{"compound": "SiGe:Cd (F-43m, [Cd] = 1.5×10²¹ cm⁻³, 6.25% of the Si sublattice)", "system": "ordered alloy, neutral dopants in a periodic supercell, undoped r2SCAN lattice parameters, without SOC", "method": "LAK on r2SCAN geometries", "remark": "not checked against measurements; its carriers are neither clearly free nor bound", "shift of the conduction band edge on doping (aligned at the host's cores) [eV]": 0.157, "spectral weight kept by the conduction band edge [%]": 94, "share of the conduction band edge on Cd [%]": 2.2}
{"compound": "BP (F-43m) with Cd on 1.56% of the B sites (6.7×10²⁰ cm⁻³)", "system": "periodic array of neutral dopants, at the undoped r2SCAN lattice, no spin-orbit coupling", "method": "TASK on r2SCAN geometries", "remark": "not checked against measurements; its carriers are neither clearly free nor bound", "shift of the conduction band edge on doping (aligned at the host's cores) [eV]": 0.040, "spectral weight kept by the conduction band edge [%]": 96, "share of the conduction band edge on Cd [%]": 1.1}
{"compound": "Zn₂SnO₄ (P₄₁₂₂) with Mo at 3.1×10²¹ cm⁻³ on 12.5% of Zn sites", "system": "charge-neutral periodic doping, site bonded to 6 oxygen atoms, cell fixed to the undoped r2SCAN lattice, no spin-orbit interaction", "method": "TASK on r2SCAN geometries", "remark": "not checked against measurements", "shift of the conduction band edge on doping (aligned at the host's cores) [eV]": -0.134, "spectral weight kept by the conduction band edge [%]": 97, "share of the conduction band edge on Mo [%]": 2.0, "spin splitting of the conduction band edge (minority minus majority) [eV]": 0.094}
{"compound": "SiGe (F-43m) with Mg on 1.56% of the Si sites (3.7×10²⁰ cm⁻³)", "system": "ordered alloy, periodic array of neutral dopants, at the undoped r2SCAN lattice, no spin-orbit coupling", "method": "r²SCAN", "remark": "not checked against measurements; its carriers are neither clearly free nor bound", "shift of the conduction band edge on doping (aligned at the host's cores) [eV]": 0.036, "spectral weight kept by the conduction band edge [%]": 98, "share of the conduction band edge on Mg [%]": 0.2, "spin splitting of the conduction band edge (minority minus majority) [eV]": 0.001}